First-principles data

formula & symmetry & theory & calculated mismatch between the optical gap and 3.9 eV [eV] \\
\hline
anti-Ruddlesden-Popper Sr$_{4}$P$_{2}$O & - & derived from G0W0 with the Wannier-Mott model (from r2SCAN) & 1.54 \\
double perovskite Cs$_{2}$KScCl$_{6}$ & - & derived from G0W0 with the Bethe-Salpeter equation (from r2SCAN) & 1.73 \\
RbGeH$_{3}$ & No. 11 & derived from G0W0 with the Bethe-Salpeter equation (from r2SCAN) & 0.04 \\
Ba4CaS5 & R-3m & derived from G0W0 with the Bethe-Salpeter equation (from r2SCAN) & 0.46 \\